With r2SCAN, we obtain for AlYGeTe [No. 164] a bulk modulus of 29 GPa.
With r2SCAN, we obtain for molybdenum trioxide [No. 13] a bulk modulus of 34 GPa.
Calculations on scandium carbodiimide [No. 167] with r2SCAN yield a bulk modulus of 88 GPa.
With r²SCAN+rVV10, we obtain for NH4Mo5S10·2NH3 [Pm] a bulk modulus of 31 GPa.
With r²SCAN+U, we obtain for MgFe5V6O24 [P1] a bulk modulus of 94 GPa.
With r²SCAN+rVV10, we obtain for CuNaTe [No. 194] a bulk modulus of 39 GPa.
Calculations on VAg$_2$CsSe$_4$ [No. 40] with r²SCAN+rVV10 yield a bulk modulus of 19 GPa.
Calculations on Sc3O4 [Cmcm] with r2SCAN yield a bulk modulus of 194 GPa.
With r2SCAN, we obtain for TiPdF$_6$ [No. 148] a bulk modulus of 21 GPa.
Calculations on Nb$_3$TiS$_6$ [No. 6] with r²SCAN+rVV10 yield a bulk modulus of 92 GPa.
Calculations on PdBaO$_2$ [No. 63] with r2SCAN yield a bulk modulus of 78 GPa.
With r2SCAN, we obtain for Ir$_6$Ba$_3$CsO$_{19}$ [No. 146] a bulk modulus of 118 GPa.
With r2SCAN, we obtain for MgGd$_2$La$_2$CaSi$_2$O$_{12}$ [No. 142] a bulk modulus of 125 GPa.
Calculations on Cu2GaS3 [Fdd2] with r2SCAN yield a bulk modulus of 86 GPa.
Calculations on Al$_3$NiHf$_2$ [No. 166] with r2SCAN yield a bulk modulus of 140 GPa.
Calculations on BiLi$_3$O$_3$ [No. 148] with r²SCAN+rVV10 yield a bulk modulus of 30 GPa.
Calculations on PdHf$_4$Ge$_4$ [No. 62] with r2SCAN yield a bulk modulus of 142 GPa.
With r2SCAN, we obtain for YCr4C4 [P42/nmc] a bulk modulus of 155 GPa.
Measurements on GeO2 (P3121) find a bulk modulus of 39.1 GPa (α-quartz). With LDA, we obtain for hexagonal germanium dioxide a bulk modulus of 41 GPa.
Calculations on Pb$_2$GaHf$_4$NaN$_2$ [No. 194] with r2SCAN yield a bulk modulus of 99 GPa.
With PBEsol, we obtain for Al$_4$NiCoLi$_2$ [No. 123] a bulk modulus of 82 GPa.
With r²SCAN+rVV10, we obtain for Be$_3$BPON$_4$ [No. 4] a bulk modulus of 258 GPa.
With r2SCAN, we obtain for OsRe$_2$MoZr$_2$ [No. 63] a bulk modulus of 250 GPa.
Calculations on Zr$_2$YO$_5$Cl [No. 14] with r2SCAN yield a bulk modulus of 62 GPa.
With r2SCAN, we obtain for Ca4AlTaO8 [P21/c] a bulk modulus of 146 GPa.
With r2SCAN, we obtain for Ta$_7$Sn$_3$O$_{20}$ [No. 15] a bulk modulus of 132 GPa.
Calculations on BeLu$_2$SiO$_6$ [No. 14] with r2SCAN yield a bulk modulus of 209 GPa.
With PBEsol, we obtain for ScZn$_4$Mg$_{11}$S$_{16}$ [No. 139] a bulk modulus of 82 GPa.
With r2SCAN, we obtain for Al$_2$ScB$_4$ [No. 166] a bulk modulus of 167 GPa.
With r2SCAN, we obtain for Al$_2$InBO$_6$ [No. 62] a bulk modulus of 211 GPa.
With r2SCAN, we obtain for Sc5Ru3 [P63/mcm] a bulk modulus of 105 GPa.
With r²SCAN+rVV10, we obtain for NaMgAl13Te20 [P1] a bulk modulus of 23 GPa.